DFT results

crystal  symmetry  case  theory  result  lab value
monoclinic Na3Bi3O8  Pm  -  HSE  computed direct gap E_g^dir 2.61 eV  -
hexagonal WCo3B2  P6/mmm  -  r²SCAN  theoretical density 11.25 g/cm^3; signed distance to the hull of all other phases (positive above) 230 meV per atom; atomization energy per atom 5.81 eV per atom; electronic density of states at the Fermi level N(E_F) 0.53 per eV per atom  -
Ta3PtB4  P-6m2  -  GGA-PBE  magnetic moment per atom 0.00 μB/atom  -
monoclinic LiSrNiF6  C2/c  -  r²SCAN  computed direct gap E_g^dir 0.80 eV  -
rhombohedral KSc3O5  R32  -  GGA-PBE  theoretical density 3.44 g/cm^3; signed distance to the hull of all other phases (positive above) 43 meV per atom; atomization energy per atom 6.35 eV per atom  -
Ag2PdBr6  C2/m  start: HSE06  G0W0@HSE06  lowest direct HSE06+G0W0 bandgap 1.01 eV; excess of the smallest direct quasiparticle bandgap over the fundamental one in one-shot GW from HSE06 0.20 eV  -
geikielite (MgTiO3)  -  -  r2SCAN+rVV10  shear modulus μ 97 GPa; Young modulus 247 GPa  -
tetragonal KCaInAs2  I-4m2  -  HSEsol  computed electronic band gap 0.73 eV  -
tetragonal PbHgCl4  I4_1/a  -  HSE06+D3  heat of formation -1.04 eV per atom  -
triclinic NaV4O5  P1  -  r2SCAN+U  maximum local magnetic moment 2.18 μ_B; spontaneous magnetization 0.00 T; energy gain of the FM state over the most stable alternative spin configuration -200 meV per magnetic atom  -
Zr5B6H4  R-3m  -  GGA-PBE  magnetic moment per atom 0.00 μB/atom  -
rhombohedral Hf2BTe2  R-3m  -  r2SCAN+rVV10  theoretical density 9.24 g/cm^3; signed distance to the hull of all other phases (positive above) 172 meV per atom; atomization energy per atom 5.72 eV per atom; electronic density of states at the Fermi level N(E_F) 0.24 per eV per atom  -
Hf3Ge2O10  P-1  -  GGA-PBE  heat of formation -2.58 eV per atom  -
monoclinic K4Mn3FeTe8  C2  -  r²SCAN  heat of formation -0.69 eV per atom  -
monoclinic NaNiBO3  C2/c  -  r2SCAN+U  magnetic moment per atom 0.00 μB/atom  -
K2CS3·2H2O  P1  -  HSE  computed direct gap E_g^dir 2.83 eV  -
rhombohedral ZnAlHfN3  R3m  -  r²SCAN  magnetic moment per atom 0.00 μB/atom  -
orthorhombic InSe  Pnnm  -  HSE  computed direct gap E_g^dir 2.01 eV  InSe (layered): smallest direct gap 1.42 eV (optical)
triclinic Na7NbSiSe8  P1  -  evGW0  computed electronic band gap 3.60 eV  -
orthorhombic CaNiIn4  Cmcm  -  r²SCAN  heat of formation -0.38 eV per atom  -
Sc3Mg2NiPb3  P63/mcm  -  r²SCAN  cell volume per atom 22.2 Å³ per atom  -
tetragonal LiMn2FeO4  I-42m  -  r²SCAN  maximum local magnetic moment 3.82 μ_B; spontaneous magnetization 0.62 T; energy gain of the FM state over the most stable alternative spin configuration -371 meV per magnetic atom  -
trigonal CaCd2P2  P-3m1  -  HSE  magnetic moment per atom 0.00 μB/atom  -
orthorhombic Mg2ThSe4  Cccm  -  r2SCAN+rVV10  heat of formation -1.60 eV per atom  -